At the r2SCAN with HSE06 band edges level, a substitutional nitrogen impurity at the oxygen site in HfZrO4 (Cmmm) (4g site at (0.3, 0, 0)) shows a PL FWHM (300 K, electron capture, initial charge 0) of 0.66 eV.
According to DD-RSH-CAM, a substitutional strontium impurity at the carbon site in 4H-SiC (P63mc) (site 2a: 0 0 0.19) (remark: further charges may be stable) has a FWHM at 300 K of the luminescence from hole capture by a centre of charge +2 of 0.37 eV.
According to r2SCAN with HSE06 band edges, a substitutional aluminum impurity at the hafnium site in HfSnO4 (Cmmm) (remark: further charges may be stable) has a PL FWHM (300 K, electron capture, initial charge 0) of 0.68 eV.
According to r2SCAN with HSE06 band edges, Ti on Ta's site in BaTaF7 (Pa-3) (remark: further charges may be stable) has a PL FWHM (300 K, electron capture, initial charge 0) of 0.97 eV.
At the r2SCAN with HSE06 band edges level, Fe on Hf's site in Hf2N2S (P-3m1) (remark: further charges may be stable) shows a PL FWHM (300 K, electron capture, initial charge 0) of 0.50 eV.
At the r2SCAN+rVV10 with HSE06 band edges level, a substitutional strontium impurity at the potassium site in antifluorite K2PtCl6 (remark: further charges may be stable) shows a FWHM at 300 K of the luminescence from hole capture by a centre of charge 0 of 0.55 eV.
According to r2SCAN with HSE06 band edges, a substitutional antimony impurity at the zirconium site in ZrF4 (P21/c) has a FWHM at 300 K of the luminescence from hole capture by a centre of charge -1 of 0.81 eV.
According to r2SCAN with HSE06 band edges, a substitutional nitrogen impurity at the oxygen site in La2SiO4Se (Pbcm) (Wyckoff 8e, x = 0.45, y = 0.23, z = 0.62) has a PL FWHM (300 K, electron capture, initial charge 0) of 0.55 eV.